First-principles data

Calculations on a (010)-oriented ordered CdSe0.4Te0.6 surface (space group #8) (film 6.9 angstroms in thickness) with PET-OMAD-S+D3(BJ) (machine-learned potential) yield a surface formation energy of 0.52 J/m2.
With PBE+D3(BJ), we obtain for a neutral Se vacancy (VSe) in cupric selenide (space group #129) (calculated in a cell of 32 atoms) a mean outward relaxation of the nearest neighbours around the defect of 0.124 angstrom and a maximum change in position of a host atom of 0.131 angstrom.